First-principles data

* amorphous Ta₂O₅ with 4.7 OH per 100 Å² of surface, reaction Hf(NMe2)4 → HfC8H24N4(H2)* (in which the surface's O-H bond parts, with what it took from the surface in brackets; Hf(NMe2)4 = tetrakis(dimethylamido)hafnium) at a full inhibitor layer of trimethoxy(propyl)silane (bound by Si(nPr)(OMe)3 + H* → SiC5H13O2* + CH4O; 1.6 per nm²), less one molecule per cell,, 1.27 nm² periodic slab, gas held at 10 Pa: transition-state theory on optB88-vdW//r²SCAN+rVV10 (remark: not checked against measurements; one patch of a glass that a learned potential made; the product can fall back, so it assumes a further step that takes 1 s; the slab has a lower form; with estimated vibrations) base-10 logarithm of the per-site net rate in s⁻¹ at 150 °C, assuming no competing reactions 0.1, base-10 logarithm of the per-site net rate in s⁻¹ at 250 °C, assuming no competing reactions -3.7, base-10 logarithm of the per-site net rate in s⁻¹ at 350 °C, assuming no competing reactions -6.3
* amorphous SiO₂ with 4.1 OH per 100 Å² of surface, reaction O-[C8H11O2Si]* + MoCl5 → O-MoCl4* + [C8H11O2Si]Cl at a full inhibitor layer of trimethoxy(phenyl)silane (bound by SiPh(OMe)3 + H* → SiC8H11O2* + CH4O; 2.1 per nm²), 1.45 nm² periodic slab, gas held at 10 Pa: transition-state theory on rev-vdW-DF2//r²SCAN+rVV10 (remark: not checked against measurements; an unconfirmed saddle; one patch of a glass that a learned potential made; the slab has a lower form; with estimated vibrations) base-10 logarithm of the per-site net rate in s⁻¹ at 250 °C, assuming no competing reactions -16.9, base-10 logarithm of the per-site net rate in s⁻¹ at 400 °C, assuming no competing reactions -13.4, base-10 logarithm of the per-site net rate in s⁻¹ at 550 °C, assuming no competing reactions -11.1
* a-Si₃N₄ slab terminated by NH₂ (4.3 nm⁻²) and NH (4.3 nm⁻²), reaction C2H3O2* + H* → CH4 + CO2* at a full inhibitor layer of acetic acid (bound by AcOH + NH2* → C2H3O2* + NH3; 4.3 per nm²), surface cell area 1.16 nm²: transition-state theory on rev-vdW-DF2//r²SCAN+rVV10 (remark: r2SCAN+rVV10 missed its lab check on layers' densities and losses; its edge-sharing tetrahedra may be unusually reactive; one patch of a glass that a learned potential made; the loss may only thin the layer; the slab has a lower form; with estimated vibrations) base-10 logarithm of the per-site net rate in s⁻¹ at 150 °C, assuming no competing reactions -28.1, base-10 logarithm of the per-site net rate in s⁻¹ at 250 °C, assuming no competing reactions -20.2, base-10 logarithm of the per-site net rate in s⁻¹ at 350 °C, assuming no competing reactions -14.8, base-10 logarithm of the per-site net rate in s⁻¹ at 450 °C, assuming no competing reactions -10.9
* bare Mo(110), reaction MoO2Br2 → MoO2Br2* (between the inhibitors) at a full inhibitor layer of bis(dimethylamino)dimethylsilane (bound by SiMe2(NMe2)2 → SiC6H17N2* + ½ H2; 2.0 per nm²), 1.54 nm² cell, gas at 10 Pa: transition-state theory on rev-vdW-DF2//r²SCAN+rVV10 (remark: not checked against measurements; from a constrained structure, not a true saddle; the adsorbed precursor is ionized, so this holds only at about one per cell; the inhibitors move aside, over an unknown barrier; the top may be a constrained point on the way into the layer; with estimated vibrations) base-10 logarithm of the per-site net rate in s⁻¹ at 250 °C, assuming no competing reactions 4.1, base-10 logarithm of the per-site net rate in s⁻¹ at 400 °C, assuming no competing reactions 4.0, base-10 logarithm of the per-site net rate in s⁻¹ at 550 °C, assuming no competing reactions 3.6
* m-ZrO₂(1̄11) hydroxylated with 4.5 bridging OH nm⁻², reaction Hacac → acac* + H* (by O-H scission; Hacac = acetylacetone (enol)), 1.33 nm² periodic slab, gas held at 10 Pa: transition-state theory on r²SCAN+rVV10 (remark: this method missed its lab check on sticking probabilities; a lower path may exist; the product can fall back, so it assumes a further step that takes 1 s) base-10 logarithm of the per-site net rate in s⁻¹ at 150 °C, assuming no competing reactions 4.3, base-10 logarithm of the per-site net rate in s⁻¹ at 250 °C, assuming no competing reactions 1.5, base-10 logarithm of the per-site net rate in s⁻¹ at 350 °C, assuming no competing reactions -1.0, base-10 logarithm of the per-site net rate in s⁻¹ at 450 °C, assuming no competing reactions -2.8
* amorphous HfO₂ with 6.7 OH per 100 Å² of surface, reaction C3H9OSi* + H2O → C3H10OSi + OH* at a full inhibitor layer of hexamethyldisilazane (bound by SiMe3(NHSiMe3) + H* → SiC3H9* + SiC3H11N; 2.5 per nm²), 1.19 nm² periodic slab, gas held at 10 Pa: transition-state theory on rev-vdW-DF2//r²SCAN+rVV10 (remark: r2SCAN+rVV10 missed its lab check on layers' densities and losses; one patch of a glass that a learned potential made) base-10 logarithm of the per-site net rate in s⁻¹ at 150 °C, assuming no competing reactions -0.9, base-10 logarithm of the per-site net rate in s⁻¹ at 250 °C, assuming no competing reactions -0.7, base-10 logarithm of the per-site net rate in s⁻¹ at 350 °C, assuming no competing reactions -0.5, base-10 logarithm of the per-site net rate in s⁻¹ at 450 °C, assuming no competing reactions -0.4
* bare Ru(0001), reaction Ru(acac)2(CO)2 → C12H13O6Ru* + H* (by C-H scission; Ru(acac)2(CO)2 = bis(acetylacetonato)dicarbonylruthenium), 1.57 nm² cell, gas at 10 Pa: transition-state theory on rev-vdW-DF2//r²SCAN+rVV10 (remark: this method missed its lab check on sticking probabilities; assumes that the H is carried off; the adsorbed molecule has a nearly broken bond; with estimated vibrations) base-10 logarithm of the per-site net rate in s⁻¹ at 150 °C, assuming no competing reactions 3.6, base-10 logarithm of the per-site net rate in s⁻¹ at 250 °C, assuming no competing reactions 4.1, base-10 logarithm of the per-site net rate in s⁻¹ at 350 °C, assuming no competing reactions 4.0, base-10 logarithm of the per-site net rate in s⁻¹ at 450 °C, assuming no competing reactions 4.0
* clean tungsten (110) surface, reaction MoO2(acac)2 → C10H13MoO6* + H* (by C-H scission; MoO2(acac)2 = bis(acetylacetonato)dioxomolybdenum), 1.48 nm² periodic slab, gas held at 10 Pa: transition-state theory on optB88-vdW//r²SCAN+rVV10 (remark: r2SCAN+rVV10 missed its lab check on sticking probabilities; other bonds change too; the adsorbed molecule has a nearly broken bond) base-10 logarithm of the per-site net rate in s⁻¹ at 150 °C, assuming no competing reactions 4.2, base-10 logarithm of the per-site net rate in s⁻¹ at 250 °C, assuming no competing reactions 4.1, base-10 logarithm of the per-site net rate in s⁻¹ at 350 °C, assuming no competing reactions 4.1, base-10 logarithm of the per-site net rate in s⁻¹ at 450 °C, assuming no competing reactions 4.0